PBE+D4 predicts that a (0 0 1)-oriented surface of In2B [Pnnm] (7.6 Å slab) has a density of states within about 0.2 eV of the Fermi energy of 0.283 states/eV per atom.

r²SCANh gives a neutral tin vacancy (V_{Sn}) in SnTiS4 [P-3m1] (supercell of 24 atoms) a calculated largest energy gap near the Fermi level of 1.076 eV and a calculated gap between the highest occupied and lowest unoccupied levels of 1.076 eV.

DFT (PBE) predicts that W3Ta2HfC6 [Pm] has a mean atomic volume of 11 Å³/atom.

DFT (PBE) predicts that the (11-20) surface of SnSiGe2 [R3m] (6.3 Å film, hydrogen-capped) has a calculated energy band gap of 1.2 eV.